First-principles data

RPBE run on P grain-boundary diffusion in the (10-13)[1-210] symmetric tilt GB of HCP Ru (remark: the same calculation in r2SCAN missed its lab check) finished: P_Ru–V_Ru pair migration barrier along [1-210] = 1.72 eV, P_Ru–V_Ru pair migration barrier along [30-3-2] = 2.58 eV, migration activation energy E_m of interstitial(cy) P parallel to [1-210] = 2.35 eV, migration activation energy E_m of interstitial(cy) P parallel to [30-3-2] = 3.51 eV